{"compound": "α-cristobalite SiO2(101) with 4.9 single silanols per nm²", "system": "band of the Si-C stretch of CH3 bonded to Si (mixed with the skeletal bend at Si bonded to C, two N and O; one mode per cell) at the reacting site after the step O-H* + SiMe2(NMe2)2 → O-SiMe(NMe2)2* + CH4, 1.6 nm² cell", "method": "r2SCAN+rVV10", "remark": "the product may have lower forms", "participation of the named motion in the band [%]": 52}
{"compound": "aqueous cleavage of the Ge-Ge bond of Ge(OGeH3)(GeH3)2-GeH3 (a cluster model of germanium under its native oxide) by water", "system": "in neat water with 3 additional explicit waters, associative route", "method": "B3LYP-D4/C-PCM", "remark": "this method missed its lab check; ωB97M-V's barriers for Ge and SiGe are far above those from measured etch rates", "ΔG at 25 °C from the lower to the upper of the two points defining the ωB97M-V barrier [kJ/mol]": 148.3}
{"compound": "cubic Y₂O₃", "system": "Y-site Si (SiY), charge +2, spin 1/2, on the Y site with 6 O at a mean 2.28 Å, about C1 symmetry, nucleus: O with 4 Y at 2.21 to 2.37 Å, 2.67 Å from the atom with the most spin", "method": "r2SCAN on HSE06 geometries", "remark": "in a test radical the isotropic part was over 25% off the all-electron value", "¹⁷O isotropic hyperfine coupling constant [MHz]": -22.1, "axial component of the ¹⁷O hyperfine tensor, (A∥ − A_iso)/2 [MHz]": -18.7}
{"compound": "reaction MoO2(acac)2* + H* → MoO2(acac)* + Hacac* on Mo(110) precovered with 4.6 H per nm²", "system": "1.75 nm² cell, Hacac: acetylacetone (enol), acac: acetylacetonate", "method": "optB88-vdW//rev-vdW-DF2", "remark": "the same calculation in rev-vdW-DF2 missed its lab check on clean surfaces' barriers; an adsorbed state may be short-lived; the barrier may be too high, as the path starts above the reactants' lowest state; the barrier may be too low, as DFT didn't follow the whole path; a lower path may have been missed; only an estimate, as no saddle converged", "activation barrier with respect to the separately adsorbed reactants [eV]": 2.18}
{"compound": "α-Al₂O₃", "space_group": "R3̄c", "system": "Al-site Si (SiAl), total spin moment of 1 μB in the -2 charge state and 0 μB in the -3 charge state", "method": "HISS", "remark": "such values missed their lab check", "relaxation energy in charge state -2, from the equilibrium geometry of charge state -3 [eV]": 2.74, "relaxation energy in charge state -3, from the equilibrium geometry of charge state -2 [eV]": 1.97}
{"compound": "TiSi", "space_group": "Pnma", "system": "Bi diffusing by the vacancy mechanism, on the Si site, paired with a V_Si, axes b < c < a", "method": "RPBE on r2SCAN geometries", "remark": "not checked against measurements; an upper bound; activation energies built on it missed their lab check", "migration barrier E_m (∥ [010]) [eV]": 3.47, "E_m (3D), upper bound [eV]": 4.06, "highest transition-state energy among the impurity hops, referenced to the ground-state impurity–vacancy complex [eV]": 0.26}
{"compound": "perovskite SrZrO3 with 1 Ca for Zr and 1 O vacancy in 8 formula units", "system": "lowest arrangement found, stress-free, space group P1", "method": "r2SCAN+rVV10", "remark": "not checked against measurements", "average Sr bond length [angstrom]": 2.653, "length of the shortest bond to any strontium atom [angstrom]": 2.428, "ECN of Sr": 7.2, "maximum displacement d_max of Sr from its ideal site [angstrom]": 0.33, "average Zr bond length [angstrom]": 2.090, "length of the shortest bond to any zirconium atom [angstrom]": 1.891}
{"compound": "Ti₂AlN", "space_group": "P6₃/mmc", "system": "Ti-site Be (BeTi)", "method": "optB86b-vdW on r2SCAN geometries", "remark": "not checked against measurements", "solution energy of Be relative to bulk Be and bulk Ti [eV]": 2.62}
{"compound": "non-crystalline In-Ga oxide of metal composition In:Ga = 1:5", "system": "O atom (bonded to 1 In and 2 Ga at 1.81 to 2.15 Å), sample 6, generated by quenching, no defect introduced", "method": "r²SCAN", "remark": "such values missed their lab check; a learned potential made the glass", "C_Q(¹⁷O) [MHz]": 4.32, "electric field gradient asymmetry parameter": 0.70}
{"compound": "H₃PO₄-promoted aqueous hydrolysis of the Si-Si bond of Si(SiH₃)₃-SiH₃ (Si cluster model)", "system": "3 additional explicit waters, etchant concentration 1 mol/L, direct mechanism with no adduct formation, alternative to the lowest-energy path located", "method": "LC-ωPBE-D3(BJ)/SMD//B3LYP-D4", "remark": "this method missed its lab check", "Gibbs energy of activation at 25 °C taken as the largest increase from the reactants or any preceding minimum [kJ/mol]": 194.3}
{"compound": "SiCl₃CH₃(a) → SiCl₂CH₃(a) + Cl(a) on CoSi₂(110)-Co/Si", "method": "r2SCAN+rVV10//rev-vdW-DF2", "remark": "the same calculation in rev-vdW-DF2 missed its lab check", "activation energy from the adsorbed reactant [eV]": 0.65, "transition-state energy relative to the gas-phase reactant [eV]": 0.11}
{"compound": "zinc-blende SiGe", "space_group": "F-43m", "system": "vacancy of Ge next to a vacancy of Ge, an ordered alloy, net spin 1 μB at charge -1 and 0 μB at charge -2", "method": "HSE06", "remark": "the same atoms are lower as another defect", "generalized coordinate change ΔQ, charge states -1/-2 [amu^½ Å]": 3.08, "ΔR_max between charge states -1 and -2 [angstrom]": 0.31}